Simulation summary

compound  case  theory  average nearest-neighbor distance ⟨d_NN⟩ [Å]  z_max − z_min of the atomic positions [Å]  nearest-neighbour distance from a substitution site to the rest of the slab [Å]
NiFe  (101) film, about 8 Å thick, with Ru for the outermost Fe  GGA-PBE  2.508  6.253  2.513